First-principles data

aluminium oxychloride (Pmmn), F_O, 1 out of 8 by r2SCAN+D3(BJ) => substitution energy 3.4 eV
In₂Al₄PAs₅ (P3m1), Zn_Al (next to 2 Al, 3 As and 3 P), 1 out of 12 by PET-OMat-S (machine-learned potential) => substitution energy 0.7 eV
alpha-quartz GeO2 (P3121), Br substituting for O, 1 in 18 by DFT-PBE (remark: doubtful) => substitution energy 3.8 eV
perovskite KMgF3 (Pm-3m), Cs substituting for K, 1 in 7 by DFT-r2SCAN => substitution energy 0.8 eV
Al₄HfZrC₅ (R3m), B_C (site 4 of 5), 1 out of 15 by rev-vdW-DF2 (remark: doubtful: it includes the strain energy of another functional's geometry) => substitution energy 2.1 eV
PbSnSe₂Te (R3m), Br_Te, 1 out of 7 by r2SCAN+rVV10 (remark: doubtful: it includes the strain energy of another functional's geometry) => substitution energy -1.3 eV
CdZnTe₂ (P3m1), In_Cd (site 1 of 3), 1 out of 9 by DFT (LDA) (remark: doubtful: it includes the strain energy of another functional's geometry) => substitution energy 0.8 eV
gallium(II) selenide (P6̄m2), Fe_Ga (site 2 of 2), 1 out of 16 by PBE+D3(BJ) (remark: doubtful) => substitution energy 1.8 eV
bct Sn (I4/mmm), In substituting for Sn, 1 in 32 by DFT-PBE (remark: doubtful: it includes the strain energy of another functional's geometry) => substitution energy 0.0 eV
SnPtSe4 (P-3m1), Cl substituting for Se (next to 3 Sn), 1 in 16 by DFT (LDA) (remark: doubtful: it includes the strain energy of another functional's geometry) => substitution energy -0.9 eV
Cd₂HgZnTe₄ (P3m1), Bi_Te (next to 3 Hg and 1 Zn), 1 out of 16 by SevenNet-l3i5 (machine-learned potential) => substitution energy 0.8 eV
Sc₃InN₄ (Cmmm), C_N (next to 2 In and 4 Sc), 1 out of 16 by DFT-r2SCAN (remark: doubtful: it includes the strain energy of another functional's geometry) => substitution energy 3.9 eV
famatinite-type Cu₃SbSe₄, Si_Sb, 1 out of 4 by MACE-MPA-0 (machine-learned potential) => substitution energy -0.8 eV
CsCl-type CaHg, Ga_Hg, 1 out of 16 by MACE-MPA-0 (machine-learned potential) => substitution energy 0.2 eV
ZrTiSi₄ (Amm2), As_Si (site 4 of 4), 1 out of 20 by DFT-PBEsol => substitution energy 0.4 eV
HfMoAs₄ (Cm), Zn_As (next to 3 As, 2 Hf and 3 Mo), 1 out of 24 by DFT-PBEsol => substitution energy 1.1 eV
rock-salt lithium chloride (Fm3̄m), Pb_Li, 1 out of 16 by DFT-PBEsol => substitution energy 5.3 eV
lanthana (C2/m), Cl_O (4-fold site), -2.4% biaxial strain in the (101̄0) plane, 1/24 doping by WC (remark: doubtful: it includes the strain energy of another functional's geometry) => substitution energy 4.5 eV
WMoN2 (Pmm2), Sn substituting for Mo, 1 in 8 by MACE-MPA-0 (machine-learned potential) => substitution energy 4.3 eV
Al₂PAs (P3m1), Te_P, +1.2% biaxial strain in the (0001) plane, 1/9 doping by DFT-PBE => substitution energy 1.5 eV
GaAlNAs (R3m), In substituting for Al, 1 in 7 by DFT-PBEsol => substitution energy 0.7 eV
molybdenum mononitride (P6₃/mmc), W_Mo (site 1 of 2), 1 out of 16 by DFT (LDA) => substitution energy 0.2 eV
Hf2InC MAX phase (P63/mmc), Si substituting for C, 1 in 8 by SevenNet-l3i5 (machine-learned potential) => substitution energy 2.0 eV
magnesium orthosilicate (Fd3̄m), Sb_Si, 1 out of 4 by SevenNet-0 (machine-learned potential) => substitution energy 5.1 eV